formula & case & theory & net spin on all the Ge atoms [electrons] & net spin on all the Hg atoms [electrons] & net spin on all the O atoms [electrons] \\
\hline
rutile germanium(IV) oxide & Hg at the Ge position (Hg(Ge)), charge +1, spin 1/2, about D2h symmetry & PBEsol on HSE06 geometries & 0.01 & 0.24 & 0.75 \\